DFT results

Task: estimate the PET-MAD result for the Co₅Ga₄Ge(112̄0) surface (R3̄m, no. 166).
Answer: E_ads(H₂, molecular) (MLIP energies and geometries) -0.34 eV

Task: estimate the PET-MAD result for the PrCo₂Ge₂(001) surface (I4/mmm, no. 139).
Answer: E_ads(H₂, molecular) (MLIP energies and geometries) -0.08 eV

Task: estimate the PET-MAD result for the FeB(001) surface (Pccn, no. 56).
Answer: E_ads(H₂, molecular) (MLIP energies and geometries) -0.66 eV

Task: estimate the PET-MAD result for the Mg₂CrV₆O₁₂(010) surface (Cc, no. 9).
Answer: E_ads(H₂, molecular) (MLIP energies and geometries) -1.02 eV

Task: estimate the PET-MAD result for the Ba₅W₄O₁₅(011̄1) surface (P3̄m1, no. 164).
Answer: E_ads(H₂, molecular) (MLIP energies and geometries) -0.19 eV

Task: estimate the PET-MAD result for the (110) surface of TiTa2V2O10 (P-421m).
Answer: E_ads(H₂, molecular) (MLIP energies and geometries) -0.45 eV

Task: estimate the PET-MAD result for the (110) surface of Heusler Ni2MnSn (Fm-3m).
Answer: E_ads(H₂, molecular) (MLIP energies and geometries) -0.94 eV

Q: What does PET-MAD give for the ZrSn₂(311) surface (Fddd, no. 70)?
A: The E_ads(H₂, molecular) (MLIP energies and geometries) is -0.41 eV.